Task: estimate the r²SCAN result for Ca3Ag2Zn (Cmmm).
Answer: absorption cross section per particle volume (C_abs/V) for a small sphere immersed in water, 400 to 700 nm 42 μm²/μm³ and absorption cross section per particle volume (C_abs/V) for a small sphere immersed in water, 700 to 1350 nm 6.0 μm²/μm³

Q: What does r²SCAN give for Co2 Er3 Ge4 (C2/m)?
A: The V/N is 18.2 Å3/atom.

Task: estimate the r²SCAN result for Pt5 Sc2 Si3 (Cmc2₁).
Answer: Sc 3d projected DOS at the Fermi level (states/eV per Sc atom) 0.54, Pt 5d projected DOS at the Fermi level (states/eV per Pt atom) 0.23 and Si 3p projected DOS at the Fermi level (states/eV per Si atom) 0.31

Task: estimate the r²SCAN+rVV10 result for Mo1 S2 Se2 W1 (P6̄m2).
Answer: S 3p orbital occupancy per atom 4.3 and barycentre of the filled part of the S 3p band referenced to the valence band edge Ev -4.13 eV

Task: estimate the r²SCAN+rVV10 result for Br1 Hg2 I1 Se1 (C2/m).
Answer: distance to the convex hull 52 meV atom⁻¹, cohesive energy of the solid 1.78 eV atom⁻¹, ρ 7.00 g/cc and ΔEf with SOC -0.356 eV atom⁻¹

Q: What does r²SCAN give for NiPt3Ge2 (Ibam)?
A: The absorptive part of the interband relative permittivity at 0.5 eV is 50, the absorptive part of the interband relative permittivity at 0.75 eV is 40, the absorptive part of the interband relative permittivity at 1 eV is 38, the absorptive part of the interband relative permittivity at 1.25 eV is 38, the absorptive part of the interband relative permittivity at 1.5 eV is 34 and the absorptive part of the interband relative permittivity at 2 eV is 20.

Q: What does r²SCAN give for TaNb2Fe8Al (P3m1)?
A: The enthalpy of formation is -0.08 eV atom⁻¹.

Q: What does r²SCAN give for Ba2 Gd1 O6 Ru1 (Fm3̄m)?
A: The distance to the convex hull is 0.0 meV atom⁻¹, the cohesive energy of the solid is 5.85 eV atom⁻¹ and the ρ is 7.04 g/cc.

Task: estimate the r²SCAN result for Al1 Ga9 Sc2 (P4/mmm).
Answer: Drude plasma energy ħΩ_p 6.33 eV, Fermi-surface rms average of vF 8.06 ×10⁵ m/s, ρλ 10.9 ×10⁻¹⁶ Ω m², minimum unscreened plasma frequency 5.40 eV, ωp,max 6.75 eV and product of bulk resistivity and mean free path (ρ0λ) along the optimal axis 9.88 ×10⁻¹⁶ Ω m²

Q: What does r²SCAN give for Zr5Ir2In4 (Pbam)?
A: The Zr 4d projected DOS at the Fermi level (states/eV per Zr atom) is 0.31, the Ir 5d projected DOS at the Fermi level (states/eV per Ir atom) is 0.22, the In 5s projected DOS at the Fermi level (states/eV per In atom) is 0.016 and the In 5p projected DOS at the Fermi level (states/eV per In atom) is 0.11.

Q: What does r²SCAN give for C1 N1 Y4 (Imma)?
A: The bare conduction-electron plasma energy Ep is 2.58 eV, the ħω of the lowest plasmon is 12.57 eV, the solar absorptivity of the opaque material is 61 %, the light transmittance τv of a 10 nm layer is 44 %, the hyperbolic window width is 0.00 eV and the average imaginary part of the interband relative permittivity (800–2500 nm) is 14.

Task: estimate the r²SCAN result for TiRuO4 (Cmmm).
Answer: wavelength at the reflectance minimum 580 nm and dip reflectance 18 %